Computed values

* otherwise clean Si0.5Ge0.5(001)-2×1, strained to the lattice of Si (−2.0%), reaction Si2H5* → SiH(SiH3)* + H* (decomposition of an adsorbed fragment; the group's H moves to a surface Si atom that is three or more bonds from its site, and its Si atom bonds to a surface Si atom that is bonded to its site) at the two atoms of one dimer (Si-Si2H5 and Si-H), 2.36 nm² cell: transition-state theory on RPBE//r2SCAN+rVV10 (remark: r2SCAN+rVV10 missed its lab check on barriers; a lower path may exist; a spin crossing wasn't calculated; a structure isn't fully relaxed; one random arrangement of the alloy) decadic logarithm of the kinetic constant for passing over the barrier, k in s⁻¹, at 400 °C 4.4, decadic logarithm of the kinetic constant for passing over the barrier, k in s⁻¹, at 600 °C 6.3, decadic logarithm of the kinetic constant for passing over the barrier, k in s⁻¹, at 800 °C 7.5, decadic logarithm of the kinetic constant for passing over the barrier, k in s⁻¹, at 1000 °C 8.4
* near-interface H_i at the GaN(0001)/pseudomorphic Al0.25Ga0.75N interface, 2.5 Å into the Al0.25Ga0.75N from interface 1, the Ga face, (0001), of GaN against Al0.25Ga0.75N, bonded to 1 N at charge +1, bonded to 3 Ga at charge -1: TASK (remark: one site in one model; the same calculation in HSE06 missed its lab check) defect transition level (+1/-1) above EV of GaN 2.32 eV